Simulation summary

Crystal	Case	Method	Bond distance of the new In–F bond in the final state [angstrom]	Bond distance of the new P–H bond in the final state [angstrom]
InP(100)-(2×2), ending in P dimers with one H each	etch step *In + *PH + HF(g) + HF(g) → *In-F + *PH-H + HF(g) (HF splitting its H-F bond over In and PH, with a second HF as the proton's relay), 1.39 nm² slab cell	r²SCAN+rVV10	2.16	1.42